Calculated properties

BaNiS2 (space group P4/nmm); DFT-PBE; enthalpy of formation -1.23 eV per atom
S3TaTeW (space group P3m1); DFT-PBE (remark: doubtful: it includes the strain energy of another functional's geometry); enthalpy of formation -0.70 eV per atom
platinum ditelluride, slab cut parallel to the (10-10) plane, approx. thickness 10 Å, S instead of the outermost Te; DFT-PBE; density of states within about 0.2 eV of the Fermi energy 0.621 states/eV per atom
ordered AlAs0.5P0.5 (space group P-4m2), Se-for-P substitution, 1 out of 8; r2SCAN+SOC (remark: doubtful: it includes the strain energy of another functional's geometry); ΔE_sub 0.84 eV
NbP2Ti(100) (space group Imm2), 9.9 Å thick; MACE-MPA-0 (machine-learned potential); specific surface energy 2.33 J/m^2
thortveitite-type cadmium diarsenate(110), 5.6 Å thick; HSE06@PBE; computed energy band gap 3.63 eV
ordered AlTe0.5Se0.25S0.25, isolated sheet; HSE06+D3(BJ); electron affinity χ 3.62 eV
AuCd2CuPb2(110) (space group F222), 7.1 Å thick; DFT-PBE; average nearest-neighbor distance ⟨dNN⟩ 2.771 Å; distance between the top and bottom atomic planes of the slab 6.407 Å; shortest interatomic distance 2.650 Å